First-principles data

- adsorbed IrF₃ on the Si-terminated (011) facet of IrSi (axes chosen so that b < a < c): r2SCAN+rVV10//rev-vdW-DF2 (remark: the same calculation in rev-vdW-DF2 missed its lab check; some starts fell apart, so it may be short-lived) ΔE_ads (negative for stable adsorption) -5.50 eV, formation energy (reference species: Ir(s), HF(g), H₂(g)) -0.02 eV
- Mg atom inserted into amorphous Ru₃₇Ta₃₇N₂₆, initial guess: largest voids, structure relaxed, mean across sites: PBEsol on r2SCAN geometries (remark: not checked against measurements; a learned potential made the glass) solution energy relative to bulk Mg 0.45 eV
- amorphous multicomponent oxide with In, Ga and Zn cations in a mole ratio of 1:3:6, Zn atom (neighbours O at 1.94, 2.00 and 2.03 Å; H at 1.67 Å; nearest metal Zn at 2.75 Å; 1.67 Å from the defect) at an O vacancy holding one H (charge +1; as H on metal; the missing O was bonded to 1 Ga and 3 Zn; nearest metals Zn at 1.8 Å, Zn at 1.9 Å, Zn at 2.3 Å, Ga at 2.8 Å and Zn at 3.3 Å): HSE06 ΔSCF on r2SCAN geometries (remark: not checked against measurements; a learned potential made the glass; without the cell's charged background, about 0.2 eV higher per unit of positive charge) Zn 2p binding energy relative to the average for zinc in the defect-free film 0.50 eV
- WC [P6̄m2], Li atom occupying a W lattice site (LiW): r²SCAN Li Bader charge 0.85 e, Li magnetic moment 0.0 μ_B, defect relaxation volume -0.8 Å³, nearest Li–C separation 2.29 Å, nearest Li–W separation 2.77 Å
- the reaction RuH(PF3)* → RuH* + PF3* on Ru/Si-terminated CsCl-type RuSi(110): r2SCAN+rVV10//rev-vdW-DF2 (remark: this method puts whole depositions too far uphill) reaction energy at infinite separation of the adsorbed species 0.40 eV
- AlCp adsorbed on Al-terminated θ-CuAl2(001): RPBE//rev-vdW-DF2 (remark: the same calculation in rev-vdW-DF2 missed its lab check on binding energies) harmonic Gibbs free energy of adsorption at 10 Pa and 200 °C 0.34 eV, harmonic Gibbs free energy of adsorption at 10 Pa and 300 °C 0.58 eV, harmonic Gibbs free energy of adsorption at 10 Pa and 400 °C 0.81 eV
- dissociation of adsorbed Ti(CH₂)(CH₃) into adsorbed Ti(CH₃) and CH₂ on Si-terminated C49 TiSi₂(021) (lattice parameters a < c < b): harmonic transition-state theory on rev-vdW-DF2 (remark: this method missed its lab check on barriers) log10 of the rate constant of the forward reaction in s⁻¹ at 200 °C 3.7, log10 of the rate constant of the forward reaction in s⁻¹ at 300 °C 5.4, log10 of the rate constant of the forward reaction in s⁻¹ at 400 °C 6.5, log10 of the backward rate constant in site⁻¹ s⁻¹ at 300 °C and unit coverages 6.9
- free-standing ZrO₂ slab (parent phase: monoclinic P21/c, orientation: (100), cation layers: 6), after adsorption of 1 HCl per 28 Å² on each of the two surfaces: r2SCAN+rVV10 (remark: not checked against measurements) surface stress f_xx (x along the 5.23 Å cell edge, tensile > 0) -0.35 N/m, surface stress perpendicular to the 5.23 Å cell edge (tensile positive) -0.78 N/m, absolute value of the shear surface stress τ_xy with x parallel to the 5.23 Å lattice vector 0.20 N/m
- the gas-phase dissociation 4-NCC6H4NH2 → C6H6N (SMILES Nc1cc[c]cc1) + CN, parent molecule: 4-aminobenzonitrile: B2GP-PLYP-D3(BJ)//ωB97X-D3(BJ) (remark: not checked against measurements) bond dissociation energy at 0 K 6.14 eV
- wurtzite-structure AlN containing 8.33 at.% calcium and 8.33 at.% hafnium relative to total cations, (0001) film, biaxial strain ε = +1%, one quasi-random cation arrangement in an Al₄₀Ca₄Hf₄N₄₈ cell: r2SCAN+rVV10 (remark: not checked against measurements) cell length a 3.235 Å, c-axis lattice constant 5.002 Å
- Σ93 (825)[11-2] symmetric tilt grain boundary in fcc Al: r²SCAN (remark: not checked against measurements) W_sep (work of separation) 1.62 J m⁻²
- alpha-quartz SiO2 [P3221], F on O's site, net spin 1 μB at charge 0 and 0 μB at charge -1, in a metastable form at charge -1: DD-r2SCAN (remark: one charge is never the lowest (negative U)) charge-state transition level (0/-1) referenced to the VBM 7.98 eV, charge-state transition level (0/-1) under the CBM 2.60 eV
- gas-phase reaction WO2Cl2 → WOCl2 + O: CCSD(T)//PBE0-D3(BJ) (remark: not checked against measurements; a ground state's spin is unsure) Δ_rH(298 K) 681.8 kJ/mol
- breakdown of Al(CH₃)₂F already adsorbed on molybdenum (321) into Al(CH₃)F* and CH₃*: r2SCAN+rVV10//rev-vdW-DF2 (remark: the same calculation in rev-vdW-DF2 missed its lab check) transition-state energy relative to the adsorbed reactant 0.13 eV, transition-state energy relative to the gas-phase reactant -2.71 eV
- Si₀.₅Ge₀.₅(100)(2×1) at 1 ML H coverage (one H on each dimer atom), reaction Ge-H* + SiHCl3 → Ge-SiHCl2* + HCl, slab cell with a surface area of 1.22 nm²: ωB97M-V//r2SCAN+rVV10 (remark: not checked against measurements; one random arrangement of the alloy; other bonds change too) reaction energy from the separated reactants to the adsorbed products 0.19 eV, ΔE, separated reactants → separated products 0.39 eV, ΔE_des (gaseous product) 0.20 eV
- InGaZnO₄ in the amorphous phase, O atom (bonded to 2 In and 2 Ga; 3.67 Å from the defect) at an O vacancy holding one H (charge +1; as H on metal; the missing O was bonded to 3 In and 1 Zn; nearest metals Zn at 1.9 Å, In at 2.0 Å, In at 2.4 Å, In at 2.4 Å and Ga at 3.5 Å): LAK on r2SCAN geometries (remark: such values missed their lab check; a learned potential made the glass) oxygen-17 quadrupolar coupling C_Q -1.89 MHz
- 4H-SiC, Na atom occupying a Si lattice site (NaSi), 4H structure, k site of the Si sublattice, charge state 0, 2S = 3, n_def = 1e20 cm⁻³: PBEsol (partly with r2SCAN force constants) + T-matrix and Boltzmann transport (remark: the same calculation in r2SCAN missed its lab check; leaves out scattering by the defect's spin or reorientation; the change in the bonds probably reaches beyond the atoms calculated; from a small supercell, whose images affect the defect strongly) avg. phonon-defect relaxation rate 1/τ_def (f = 2 THz) 0.85 ns⁻¹, avg. phonon-defect relaxation rate 1/τ_def (f = 3 THz) 5.6 ns⁻¹, avg. phonon-defect relaxation rate 1/τ_def (f = 4 THz) 41 ns⁻¹, avg. phonon-defect relaxation rate 1/τ_def (f = 6 THz) 140 ns⁻¹, avg. phonon-defect relaxation rate 1/τ_def (f = 8 THz) 130 ns⁻¹, avg. phonon-defect relaxation rate 1/τ_def (f = 12 THz) 130 ns⁻¹
- NiSi2 [Fm-3m], 0.2 at.% excess Ni: PBEsol + transition-state theory with r2SCAN vibrations (remark: the same calculation in r2SCAN missed its lab check on diffusion in compounds; which defect holds an off-stoichiometry is unsure; leaves out a mechanism that could be faster) local Arrhenius slope at 300 °C, as an activation energy, of the net-transport (not tracer) diffusivity of Si 1.72 eV, base-10 logarithm of the net-transport diffusion coefficient of silicon, as distinct from its tracer value, in cm²/s at 100 °C -26.1, base-10 logarithm of the net-transport diffusion coefficient of silicon, as distinct from its tracer value, in cm²/s at 300 °C -18.0, base-10 logarithm of the net-transport diffusion coefficient of silicon, as distinct from its tracer value, in cm²/s at 400 °C -15.7
- bare W(110) versus amorphous Si3N4 with 4.3 NH2 and 4.3 NH per nm², initial uptake of Mo(CO)6 after the inhibitor thiophene (100 Pa; a layer with a one-molecule gap in each cell wherever it stays), precursor at 10 Pa: transition-state theory on r2SCAN+rVV10 (no better than guessing on published processes) (remark: this method missed its lab check on sticking probabilities; first steps on ideal surfaces, not a film's selectivity; one patch of a glass that a learned potential made; the slab has a lower form; this approach missed its lab check on selectivity; uptake on W(110) may be too high) base-10 logarithm of the uptake rate on W(110) relative to Si₃N₄ at 150 °C 11.8, base-10 logarithm of the uptake rate on W(110) relative to Si₃N₄ at 250 °C 10.3, base-10 logarithm of the uptake rate on W(110) relative to Si₃N₄ at 350 °C 9.3
- isolated Tc⁰–Te⁰ atom pair, lowest state found, classical two-body scattering using the repulsive portion of V(R), COM collision energy: scalar-relativistic MP2 (remark: not checked against measurements; less sure, as one determinant describes the pair poorly) cross section for momentum transfer at an energy of 100 eV 5.42 Å², cross section for momentum transfer at an energy of 300 eV 3.48 Å², cross section for momentum transfer at an energy of 1000 eV 1.93 Å², cross section for momentum transfer at an energy of 3000 eV 1.05 Å²
- clean Si(111)-2×2 with adatoms, band of the Si-H stretch of SiH bonded to four Si (one mode per cell) at the reacting site after the step SnH4(g) → SnH3* + H* (at an adatom and the nearest rest atom (bare Si and bare Si)), A_cell = 1.5 nm²: rev-vdW-DF2 (remark: the product may have lower forms) mean bond length ⟨r⟩ of the stretching bonds 1.511 Å
- polar orthorhombic (Pca21) Hf0.5Zr0.5O2 with Ca on 3.12% of the cation sites and compensating vacancies on 1.56% of the O sites, (111) film at -2% biaxial strain, one quasi-random Zr16Hf15CaO63 cell, single domain, axis 1 the long one and 3 along the polarization as counted from fluorite: r2SCAN+rVV10 (remark: not checked against measurements) 33 component of the piezoelectric stress tensor e -1.89 C/m², 31 component of the piezoelectric stress tensor e -0.96 C/m², 32 component of the piezoelectric stress tensor e -1.79 C/m², 15 component of the piezoelectric stress tensor e -0.10 C/m², 24 component of the piezoelectric stress tensor e 0.68 C/m²
- bare RuAl(110), Cl atom (in Cl2Si; bonded to Si; one of 2 alike) of reacted SiHCl3 (split into Cl2Si (on Ru), H (on Ru) and Cl (on Al and Ru)), coverage 1.00 per nm²: PBEsol ΔSCF on r2SCAN+rVV10 geometries (remark: not checked against measurements; other products may be lower) Cl 2p3/2 binding energy shift relative to Cl bonded to Si in gas-phase SiHCl₃ (work function of the adsorbate-free surface added) -3.19 eV
- the gas-phase reaction InMe2Cl + HF → InMeFCl + CH4: ωB97M(2)//PBE0-D3(BJ) (remark: not checked against measurements; the barrier from the reactants' complex may be much higher) enthalpy of activation, ΔH‡, at T = 298 K for a single step, with separated reactants as the zero of enthalpy 30.8 kJ/mol
- amorphous HfO₂ with a surface fluorine density of 6.7 nm⁻², surface O atom (bonded to H and 3 Hf; 3.4 Å below the adsorbate-free surface's top heavy atom) beside reacted acetic acid (split into C2H3O2 (on Hf) and H (on O)), θ = 0.84 nm⁻²: r2SCAN+rVV10 (remark: one small patch, and a learned potential made the glass; the surface is metastable, as it has a lower form; other products may be lower) internuclear distance of the oxygen-hydrogen bond 0.97 Å, length of the shortest oxygen–hafnium bond 2.17 Å, longest O–Hf bond length 2.38 Å
- one F atom replacing one O atom in amorphous In-Ga oxide (In:Ga atomic ratio 3:1), relative to half a molecule each of F₂ and O₂, electron chemical potential at the CBM, O site originally bonded to In at 2.06, 2.07 and 2.10 Å: HSE06 (relaxed in HSE06) (remark: a learned potential made the glass; not checked against measurements; one site in one model) charged-state formation energy (q = +1) -1.48 eV, charged-state formation energy (q = -1) 0.47 eV
- polar orthorhombic (Pca21) HfO₂ with In on 6.25% of the cation sites and compensating vacancies on 1.56% of the O sites, σ = 0, one Hf₃₀In₂O₆₃ SQS supercell, coherent polarization reversal with polar/spacer layer exchange: HSE06 on r2SCAN+rVV10 geometries (remark: another path to the same state is lower) calculated energy band gap (at the transition state) 4.96 eV
- atomic fluorine adsorbed on the Al–Co-terminated (110) surface of CoAl, 1.5 × 10¹⁴ F atoms/cm², lowest-energy position: rev-vdW-DF2 (remark: this method missed its lab check on pure metals) adsorption energy (F taken from gaseous HF minus ½ H2, negative if exothermic) -0.91 eV
- single adatom of Ru on the Ta(110) substrate capped with one pseudomorphic Nb layer: transition-state theory on r2SCAN+rVV10 (remark: not checked against measurements; the added element's arrangement is assumed) rate constant k_hop(25 °C) per path, easiest direction 3500 s⁻¹, rate constant k_hop(100 °C) per path, easiest direction 190000 s⁻¹, rate constant k_hop(250 °C) per path, easiest direction 1.8e+07 s⁻¹, rate constant k_hop(400 °C) per path, easiest direction 2.2e+08 s⁻¹
- gas-phase electron-impact reaction e + SnO(OH)₂ → SnO(OH)⁺ + OH + 2e with rearrangement of the cation: r2SCAN-D4//ωB97X-D3(BJ) (remark: not checked against measurements) 0 K thermochemical limit for the reaction 11.77 eV
- gaseous Zn(acac), name: (acetylacetonato)zinc: ωB97M-V without VV10//ωB97X-D3(BJ) dipole moment 2.64 D
- isolated Cs⁰–Ta⁰ atom pair, lowest electronic state found, relative to the separated-atom limit: scalar-relativistic ωB97M-V (remark: not checked against measurements) potential energy of interaction with the atoms 0.4 Å apart 8527.9 eV, potential energy of interaction with the atoms 0.45 Å apart 5894.0 eV, potential energy of interaction with the atoms 0.5 Å apart 4213.2 eV, potential energy of interaction with the atoms 0.6 Å apart 2312.2 eV, potential energy of interaction with the atoms 0.7 Å apart 1328.0 eV, potential energy of interaction with the atoms 0.8 Å apart 790.4 eV